First-principles data

* Ta4CoAl (P4/mcc): MACE-MPA-0 (machine-learned potential) formation energy -0.19 eV/atom
* SrPt₄Sb₄P₂ (Cc, no. 9): DFT (PBEsol) formation energy -0.65 eV/atom
* Cd₂ZnO₃ (Imm2, no. 44): HSE06 hybrid DFT formation energy -1.17 eV/atom
* YZr₅Zn₆ (Immm, no. 71): PET-MAD-S 1.6 (machine-learned potential) formation energy -0.31 eV/atom